DFT results

O5 Sr1 Ti2 in Pnma by r2SCANh (remark: without LO-TO splitting) => ω_max(Γ) 933 cm⁻¹
Al2 Ga1 N3 in Cm by r2SCANh (remark: without LO-TO splitting) => ω_max(Γ) 804 cm⁻¹